{"formula": "monoclinic Sr2Ca2IBr7", "sg": "Cm, #8", "xc": "HLE17", "remark": "doubtful", "CBM effective mass [m_e]": 1.43}
{"formula": "orthorhombic SrZn", "sg": "Cmcm, #63", "xc": "AM05", "volume per atom [Å^3/atom]": 30.6}
{"formula": "orthorhombic Fr2Na6Te3Se", "sg": "Fmm2, #42", "xc": "HSE06", "calculated smallest direct gap [eV]": 2.282}
{"formula": "rhombohedral ZnAl2SnO6", "sg": "R3, #146", "xc": "PBEsol", "remark": "without LO-TO splitting", "top zone-centre optical mode [1/cm]": 682}
{"formula": "trigonal CsNa2I3", "sg": "P-3m1, #164", "xc": "r2SCAN", "CBM effective mass [m_e]": 0.34}
{"formula": "rhombohedral LiBeP", "sg": "R-3m, #166", "xc": "r2SCAN", "CBM effective mass [m_e]": 0.32}
{"formula": "La3YO", "sg": "Pm-3m", "case": "at 2 GPa", "xc": "PBEsol", "density of electronic states g(E) within roughly 0.2 eV on either side of the Fermi level [states/eV per atom]": 0.825}
{"formula": "monoclinic In2AlGaN3Sb", "sg": "Pm, #6", "xc": "LDA", "remark": "doubtful: it includes the strain energy of another functional's geometry", "E_f [eV per atom]": -0.25}